Computed values

compound & symmetry & case & theory & remark & result \\
\hline
OH-terminated α-cristobalite SiO2(101) with 4.9 single Si-OH groups per nm² & - & band of the Si-O stretch of OH bonded to Si (mixed with the motion of the slab's own bonds; bend of OH bonded to Si; the highest in wavenumber of 3 such; one mode per cell) at the reacting site after the step O-H* + Si(nPr)(OMe)3 → O-Si(nPr)(OMe)2* + MeOH, A_cell = 1.6 nm² & PBEsol & such values missed their lab check in r2SCAN+rVV10; the product may have lower forms & harmonic frequency 1005 cm^-1 \\
β-N4Si3 & - & nearest-neighbor H_i–C_Si pair, charge -3, C1 symmetry, local vibrational mode: the 2nd highest of 3 found about its light atoms, a bend or wag of H across its bond to C & HSE06 at r2SCAN's lattice & further local modes may be missing & harmonic vibrational frequency 1436 cm^-1 \\
Si-I & - & nearest-neighbor N_i–C_Si pair, charge +1, Cs symmetry, local vibrational mode: the 5th highest of 5 & r2SCAN & - & harmonic vibrational frequency 556 cm^-1; harmonic frequency with ¹³C substituted for ¹²C at the defect C atom 540 cm^-1 \\
diamond-cubic Ge & Fd-3m & Ga on Ge's site next to P on Ge's site, at the measured lattice, charge 0, C3v symmetry, local vibrational mode: the 2nd highest of 2 & RPBE & - & harmonic frequency calculated in the 64-atom host supercell with one k-point 342 cm^-1 \\
gaseous GeHFCl⁻ & - & singlet, anion of: chlorofluorogermyl radical & ωB97X-D3(BJ) & - & harmonic vibrational frequency of mode 1 of 6 (ascending order) 168 cm^-1; harmonic vibrational frequency of mode 2 of 6 (ascending order) 295 cm^-1; harmonic vibrational frequency of mode 3 of 6 (ascending order) 550 cm^-1; harmonic vibrational frequency of mode 4 of 6 (ascending order) 670 cm^-1; harmonic vibrational frequency of mode 5 of 6 (ascending order) 735 cm^-1; harmonic vibrational frequency of mode 6 of 6 (ascending order) 1773 cm^-1 \\
hydroxylated alpha-Al2O3 (0001) carrying 15.3 × 10¹⁴ bridging OH/cm² & - & band of the O-H stretch of hydrogen-bonded OH bonded to two Al (one mode per cell) at the reacting site after the step O-H* + SiMe2(NMe2)2 → O-SiMe2(NMe2)* + HNMe2, A_cell = 1.4 nm² & rev-vdW-DF2 & such values missed their lab check in r2SCAN+rVV10; the product may have lower forms & harmonic frequency 3022 cm^-1 \\
gaseous GeClI⁺ & - & doublet, cation of: chloroiodogermylene & ωB97X-D3(BJ) & - & harmonic vibrational frequency of mode 1 of 3 (ascending order) 104 cm^-1; harmonic vibrational frequency of mode 2 of 3 (ascending order) 253 cm^-1; harmonic vibrational frequency of mode 3 of 3 (ascending order) 490 cm^-1 \\
OH-covered monoclinic HfO2(-111) (2.3 terminal OH nm⁻², 2.3 bridging OH nm⁻²) & - & band of the Hf-O stretch of OH bonded to Hf (mixed with the torsion of OH bonded to Hf; one mode per cell) at the reacting site before the step OH* + aniline → NHPh* + H2O, A_cell = 1.3 nm² & r2SCAN+rVV10 & such values missed their lab check in r2SCAN+rVV10 & harmonic frequency 536 cm^-1 \\
Si0.5Ge0.5(001)-(2×1) with all other surface sites capped by H & - & band of the umbrella of SiH3 bonded to Si (2 modes per cell) at the reacting site after the step Si2H6(g) → SiH3* + SiH3* (at the two atoms of one dimer (bare Si and bare Si)), A_cell = 2.5 nm² & rev-vdW-DF2 & the product may have lower forms & intensity-weighted ⟨ν̃_harm⟩ 829 cm^-1 \\
bixbyite In2O3 & Ia-3 & nearest-neighbor O_i–H_i pair, charge -1, C3 symmetry, local vibrational mode: the highest of 5, mainly a stretch of O-H & HSE06 at r2SCAN's lattice & - & harmonic vibrational frequency 3769 cm^-1 \\
clean Si0.75Ge0.25(001)-2×1 & - & band of the antisymmetric Si-H stretch of SiH3 bonded to Si (one mode per cell) at the reacting site after the step SiH4(g) → SiH3* + H* (at the two atoms of one dimer (bare Si and bare Si)), 2.4 nm² cell & r2SCAN+rVV10 & the product may have lower forms & harmonic frequency 2216 cm^-1; Morse estimate of the anharmonic vibrational wave number 2140 cm^-1; ν̃_harm with H replaced by ²H 1602 cm^-1 \\
GaInO4Zn & P2/m & nearest-neighbor H_i–Al_Ga pair, Ga and Zn ordered in rows, charge +1, C1 but nearly Cs symmetry, local vibrational mode: the 4th highest of 4, a bend or wag of H across its bond to O & r2SCAN & may lie within the host's longitudinal optical band & harmonic vibrational frequency 707 cm^-1 \\
pristine Mo(110) & - & band of the antisymmetric C-H stretch of CH2 bonded to C and S (mixed with the antisymmetric C-H stretch of CH3 bonded to C; one mode per cell) at the reacting site after the step EtSH → SEt* + H* (EtSH dissociates at a bond to H), A_cell = 1.1 nm² & PBEsol & such values missed their lab check in r2SCAN+rVV10; the product may have lower forms & harmonic frequency 3046 cm^-1 \\
4H-CSi & - & nearest-neighbor N_C–Mg_Si pair, 4H polytype, charge -1, Cs symmetry, local vibrational mode: the highest of 2, in a phonon gap & r2SCAN & its lab check passed, but had no case like this & harmonic vibrational frequency 715 cm^-1; localised-mode wavenumber in the harmonic approximation for ¹⁵N rather than ¹⁴N on the defect's N site 701 cm^-1 \\
gaseous GeI3 & - & name: triiodogermyl radical & ωB97X-D3(BJ) & - & harmonic vibrational frequency of mode 1 of 6 (ascending order) 61 cm^-1; harmonic vibrational frequency of mode 2 of 6 (ascending order) 62 cm^-1; harmonic vibrational frequency of mode 3 of 6 (ascending order) 91 cm^-1; harmonic vibrational frequency of mode 4 of 6 (ascending order) 211 cm^-1; harmonic vibrational frequency of mode 5 of 6 (ascending order) 284 cm^-1; harmonic vibrational frequency of mode 6 of 6 (ascending order) 284 cm^-1 \\
HfO4Zr & Pc & nearest-neighbor v_O–N_O pair, polar orthorhombic phase, Hf and Zr in alternate (001) planes, charge +3, at a 3-fold site of O, C1 symmetry, local vibrational mode: the only one, mainly a stretch of O-N & HSE06 at r2SCAN's lattice & its lab check passed, but had no case like this; may lie within the host's longitudinal optical band & harmonic vibrational frequency 891 cm^-1 \\
sinoite (N2OSi2) & - & nearest-neighbor v_Si–O_N pair, charge -3, C1 symmetry, further mode above the host's phonon bands: the 2nd highest of 2, largest on an N with 2 Si as neighbours & r2SCAN & - & harmonic vibrational frequency 1239 cm^-1 \\
clean Si0.25Ge0.75(001)-2×1 & - & band of the rock of SiH3 bonded to Si (mixed with the motion of the slab's own bonds; 2 modes per cell) at the reacting site after the step SiH4(g) → SiH3* + H* (at the two atoms of one dimer (bare Si and bare Si)), 2.5 nm² cell & r2SCAN+rVV10 & the product may have lower forms & intensity-weighted ⟨ν̃_harm⟩ 516 cm^-1; ν̃_harm with H replaced by ²H 407 cm^-1 \\
pristine Ru(0001) & - & band of the C-N stretch of NH bonded to C and Ru (mixed with the bend of CH bonded to two C and Ru; one mode per cell) at the reacting site after the step aniline → NHPh* + H* (aniline dissociates at a bond to H), A_cell = 1.0 nm² & rev-vdW-DF2 & such values missed their lab check in r2SCAN+rVV10; the product may have lower forms & harmonic frequency 1234 cm^-1 \\